| compound | case | method | remark | standard Gibbs energy difference (products − reactants) at 25 °C [kJ/mol] |
|---|---|---|---|---|
| aqueous conversion of [Cu(C3H6NO2)(H2O)] (T-shaped, singlet, ligand bound by 1 amine N and 1 carboxyl O) to [Cu(C3H6NO2)(H2O)2] (seesaw, singlet, ligand bound by 1 amine N and 1 carboxyl O) | balanced by liquid water; ligand, in any protonation state: L-alaninate | ωB97M-V/SMD//B3LYP-D4 with 12 explicit outer waters and a learned potential's vibrations | not checked against measurements; unsure by about 10 kJ/mol | 3.0 |
| aqueous conversion of [Ce(NO3)(OH)(H2O)6]⁺ (distorted tricapped trigonal prismatic, doublet, ligand bound by 2 O) to [Ce(NO3)(OH)(H2O)5]⁺ (dodecahedral, doublet, ligand bound by 2 O) | balanced by liquid water; ligand, in any protonation state: nitrate | PBE0-D3(BJ)/SMD//B3LYP-D4 with no outer waters | not checked against measurements | 3.4 |
| the aqueous conversion of [Pb(H3SiO4)(H2O)3]⁺ (distorted seesaw, singlet, ligand bound by 1 O, protonated at O ×3) to [Pb(H3SiO4)(H2O)2]⁺ (trigonal pyramidal, singlet, ligand bound by 1 O, protonated at O ×3) | balanced by liquid water; ligand, in any protonation state: silicate | PBE0-D3(BJ)/SMD//B3LYP-D4 with no outer waters | not checked against measurements | -4.7 |
| aqueous conversion of [Cu(C3H4N2)(OH)(H2O)3]⁺ (square pyramidal, doublet, ligand bound by 1 ring N, protonated at ring N) to [Cu(C3H4N2)(OH)(H2O)4]⁺ (octahedral, doublet, ligand bound by 1 ring N, protonated at ring N) | balanced by liquid water; ligand, in any protonation state: imidazole | ωB97M-V/SMD//B3LYP-D4 with 12 explicit outer waters and a learned potential's vibrations | not checked against measurements; unsure by about 10 kJ/mol | 5.0 |
| aqueous conversion of [NbOCl(OH)3(H2O)]⁻ (distorted octahedral, singlet) to [NbOCl(OH)3]⁻ (square pyramidal, singlet) | stoichiometry completed with H₂O(l) | ωB97M-V/SMD//B3LYP-D4 with no outer waters | not checked against measurements | 0.4 |
| the aqueous conversion of [Zn(C6H4O2)(OH)(H2O)]⁻ (distorted tetrahedral, singlet, ligand bound by 2 phenolic O) to [Zn(C6H4O2)(OH)(H2O)2]⁻ (trigonal bipyramidal, singlet, ligand bound by 2 phenolic O) | balanced by liquid water; ligand, in any protonation state: catecholate | ωB97M-V/SMD//B3LYP-D4 with no outer waters | not checked against measurements | 11.6 |
| aqueous conversion of [TiOF4]²⁻ (distorted square pyramidal, singlet) to [TiF4(OH)2]²⁻ (octahedral, singlet) | stoichiometry completed with H₂O(l) | ωB97M-V/SMD//B3LYP-D4 with no outer waters | not checked against measurements | 13.2 |
| aqueous conversion of [Si(H2SiO4)(OH)3]⁻ (tetrahedral, singlet, ligand bound by 1 O, protonated at O ×2) to [Si(H3SiO4)(OH)4]⁻ (trigonal bipyramidal, singlet, ligand bound by 1 O, protonated at O ×3) | balanced by liquid water; ligand, in any protonation state: silicate | r2SCAN-D4/SMD//B3LYP-D4 with no outer waters | not checked against measurements | 15.0 |
| aqueous conversion of [Mn(NH3)(OH)(H2O)4]⁺ (octahedral, sextet) to [Mn(NH3)(OH)(H2O)2]⁺ (tetrahedral, sextet) | stoichiometry completed with H₂O(l) | PBE0-D3(BJ)/SMD//B3LYP-D4 with no outer waters | not checked against measurements | 2.8 |
| aqueous conversion of [TaO(C2H4NO2)(OH)2(H2O)] (distorted octahedral, singlet, ligand bound by 1 amine N and 1 carboxyl O) to [Ta(C2H5NO2)(OH)5] (octahedral, singlet, ligand bound by 1 carboxyl O, protonated at amine N) | balanced by liquid water; ligand, in any protonation state: glycinate | ωB97M-V/SMD//B3LYP-D4 with no outer waters | not checked against measurements | 11.9 |
| the aqueous conversion of [Zr(C3H2O4)2(H2O)4] (square antiprismatic, singlet, ligand bound by 4 carboxyl O) to [Zr(C3H2O4)2(H2O)3] (capped trigonal prismatic, singlet, ligand bound by 4 carboxyl O) | balanced by liquid water; ligand, in any protonation state: malonate | r2SCAN-D4/SMD//B3LYP-D4 with no outer waters | not checked against measurements | -4.2 |
| aqueous conversion of [Sr(H2O)9]²⁺ (tricapped trigonal prismatic, singlet) to [Sr(H2O)8]²⁺ (square antiprismatic, singlet) | stoichiometry completed with H₂O(l) | LC-ωPBE-D3(BJ)/SMD//B3LYP-D4 with no outer waters | not checked against measurements | -4.3 |
| aqueous conversion of [Zr(HPO4)(H2PO4)(OH)(H2O)4] (pentagonal bipyramidal, singlet, ligand bound by 2 phosphoryl O, protonated at phosphoryl O ×3) to [Zr(HPO4)(H2PO4)(OH)(H2O)3] (pentagonal bipyramidal, singlet, ligand bound by 3 phosphoryl O, protonated at phosphoryl O ×3) | balanced by liquid water; ligand, in any protonation state: phosphate | ωB97M-V/SMD//B3LYP-D4 with no outer waters | not checked against measurements | -18.5 |
| aqueous conversion of [Cu(OH)(H2O)5]²⁺ (octahedral, triplet) to [Cu(OH)(H2O)5]²⁺ (octahedral, singlet) | - | LC-ωPBE-D3(BJ)/SMD//B3LYP-D4 with no outer waters | not checked against measurements; a ligand is largely a radical, so the oxidation state is only formal | 62.2 |
| the aqueous conversion of [Ti(C6H6NO6)(OH)(H2O)] (distorted octahedral, singlet, ligand bound by 1 amine N and 3 carboxyl O) to [Ti(C6H6NO6)(OH)(H2O)2] (pentagonal bipyramidal, singlet, ligand bound by 1 amine N and 3 carboxyl O) | balanced by liquid water; ligand, in any protonation state: nitrilotriacetate | ωB97M-V/SMD//B3LYP-D4 with no outer waters | not checked against measurements | 19.7 |
| aqueous conversion of [Y(H2PO4)(H2O)7]²⁺ (square antiprismatic, singlet, ligand bound by 1 phosphoryl O, protonated at phosphoryl O ×2) to [Y(H2PO4)(H2O)6]²⁺ (capped trigonal prismatic, singlet, ligand bound by 1 phosphoryl O, protonated at phosphoryl O ×2) | balanced by liquid water; ligand, in any protonation state: phosphate | PBE0-D3(BJ)/SMD//B3LYP-D4 with no outer waters | not checked against measurements | -2.5 |